Simulation summary

At the HSE12 level, ordered Cd$_{0.25}$Mg$_{0.75}$Se in Pmm2, #25 shows a calculated minimum direct energy gap of 3.247 eV.
At the DD-RSH-CAM level, Y$_{2}$O$_{2}$Se in P$\bar{3}$m1, #164 shows a calculated minimum direct energy gap of 3.883 eV.